Q: What does DFT (r2SCAN) give for AlLaY [P-6m2, no. 187]?
A: The partial DOS of La 5d states at EF per eV and La atom is 1.06, the partial DOS of La 4f states at EF per eV and La atom is 0.14, the partial DOS of Y 4d states at EF per eV and Y atom is 0.94 and the partial DOS of Al 3p states at EF per eV and Al atom is 0.48.

Task: estimate the DFT (r2SCAN) result for Rh5Sn4Sr2 [Fmmm, no. 69].
Answer: partial DOS of Sr 4d states at EF per eV and Sr atom 0.26, partial DOS of Rh 4d states at EF per eV and Rh atom 0.48, partial DOS of Sn 5s states at EF per eV and Sn atom 0.051 and partial DOS of Sn 5p states at EF per eV and Sn atom 0.37

Q: What does DFT (r2SCAN) give for GaPd5Pt6 [Immm, no. 71]?
A: The partial DOS of Pd 4d states at EF per eV and Pd atom is 1.19, the partial DOS of Pt 5d states at EF per eV and Pt atom is 1.31, the partial DOS of Ga 4s states at EF per eV and Ga atom is 0.064 and the partial DOS of Ga 4p states at EF per eV and Ga atom is 0.14.

Q: What does DFT (r2SCAN) give for In9Rh2 [P21/c, no. 14]?
A: The partial DOS of Rh 4d states at EF per eV and Rh atom is 0.33, the partial DOS of In 5s states at EF per eV and In atom is 0.076 and the partial DOS of In 5p states at EF per eV and In atom is 0.21.

Q: What does DFT (r2SCAN) give for BaPd2GaSb [P4/nmm]?
A: The partial DOS of Ba 5d states at EF per eV and Ba atom is 0.58, the partial DOS of Pd 4d states at EF per eV and Pd atom is 0.35, the partial DOS of Ga 4s states at EF per eV and Ga atom is 0.042, the partial DOS of Ga 4p states at EF per eV and Ga atom is 0.55, the partial DOS of Sb 5s states at EF per eV and Sb atom is 0.043 and the partial DOS of Sb 5p states at EF per eV and Sb atom is 0.74.

Q: What does DFT (r2SCAN) give for Cu3Ni [C2/m, no. 12]?
A: The partial DOS of Ni 3d states at EF per eV and Ni atom is 0.93 and the partial DOS of Cu 3d states at EF per eV and Cu atom is 0.13.

Task: estimate the DFT (r2SCAN) result for LiPt4Si3Sr2 [P-4m2, no. 115].
Answer: partial DOS of Sr 4d states at EF per eV and Sr atom 0.46, partial DOS of Pt 5d states at EF per eV and Pt atom 0.36 and partial DOS of Si 3p states at EF per eV and Si atom 0.63

Q: What does DFT (r2SCAN) give for TiW2B2 [P4/mbm]?
A: The partial DOS of Ti 3d states at EF per eV and Ti atom is 0.38, the partial DOS of W 5d states at EF per eV and W atom is 0.23 and the partial DOS of B 2p states at EF per eV and B atom is 0.042.

Q: What does DFT (r2SCAN) give for Co2FePt5 [Pbam, no. 55]?
A: The partial DOS of Fe 3d states at EF per eV and Fe atom is 0.67, the partial DOS of Co 3d states at EF per eV and Co atom is 0.71 and the partial DOS of Pt 5d states at EF per eV and Pt atom is 0.42.

Task: estimate the DFT (r2SCAN) result for LiMgPdSn-type CoGaMnNi.
Answer: partial DOS of Mn 3d states at EF per eV and Mn atom 0.26, partial DOS of Co 3d states at EF per eV and Co atom 0.22, partial DOS of Ni 3d states at EF per eV and Ni atom 0.14, partial DOS of Ga 4s states at EF per eV and Ga atom 0.032 and partial DOS of Ga 4p states at EF per eV and Ga atom 0.19

Task: estimate the DFT (r2SCAN) result for CrIrNi2 [P4/mmm, no. 123].
Answer: partial DOS of Cr 3d states at EF per eV and Cr atom 0.95, partial DOS of Ni 3d states at EF per eV and Ni atom 0.98 and partial DOS of Ir 5d states at EF per eV and Ir atom 0.87

Q: What does DFT (r2SCAN) give for CuPd4Sb2Sr [R-3m, no. 166]?
A: The partial DOS of Sr 4d states at EF per eV and Sr atom is 0.40, the partial DOS of Pd 4d states at EF per eV and Pd atom is 0.40, the partial DOS of Cu 3d states at EF per eV and Cu atom is 0.19, the partial DOS of Sb 5s states at EF per eV and Sb atom is 0.056 and the partial DOS of Sb 5p states at EF per eV and Sb atom is 0.76.

Q: What does DFT (r2SCAN) give for Sc2WRh9 [P4/mmm]?
A: The partial DOS of Sc 3d states at EF per eV and Sc atom is 0.58, the partial DOS of W 5d states at EF per eV and W atom is 0.73 and the partial DOS of Rh 4d states at EF per eV and Rh atom is 0.73.

Q: What does DFT (r2SCAN) give for NiP8Ru3 [P2/m, no. 10]?
A: The partial DOS of Ni 3d states at EF per eV and Ni atom is 0.55, the partial DOS of Ru 4d states at EF per eV and Ru atom is 0.42 and the partial DOS of P 3p states at EF per eV and P atom is 0.20.

Task: estimate the DFT (r2SCAN) result for Mn7W6 [R-3m, no. 166].
Answer: partial DOS of W 5d states at EF per eV and W atom 0.63 and partial DOS of Mn 3d states at EF per eV and Mn atom 0.66

Task: estimate the DFT (r2SCAN) result for Mg2AuGa2 [C2/m].
Answer: partial DOS of Au 5d states at EF per eV and Au atom 0.068, partial DOS of Ga 4s states at EF per eV and Ga atom 0.051 and partial DOS of Ga 4p states at EF per eV and Ga atom 0.47